Calculated properties

At the PET-OMAD-S (machine-learned potential) level, BrI2PbTl in Pmmm, No. 47 (at p = 2 GPa) shows a volume of 37 Å³/atom.

At the OFR2 level, CSi3Sn4 in Amm2, No. 38 shows a density of states within about 0.2 eV of the Fermi level of 0.098 states/eV per atom.

According to DFT-HSE06, AuWZr2 in P4/mmm, No. 123 has a calculated band gap of 0.0 eV.

According to DFT-HSE06, Ag2AlBaS4 in I-42m, No. 121 has a calculated band gap of 0.0 eV.

According to DFT-PBEsol, AgAl2AsSe2 in I-4m2, No. 119 has a volume of 24 Å³/atom.

At the PBEsol+DMFT level, MnP-type GeNi (+2.25% shear, axes [010] and [100]) shows a largest lasting moment of a d shell in the paramagnet of 0.029 μB, a largest instantaneous moment of a d shell of 0.985 μB and a mass enhancement of the quasiparticles of 1.155.

At the HISS level, In2PdRh in P4/mmm, No. 123 (P4/mmm starting geometry (form 1)) shows a volume of 17 Å³/atom.

At the TPSS level, HfO4V in P-42_1m, No. 113 shows a net magnetic moment of 0.2 μB/atom.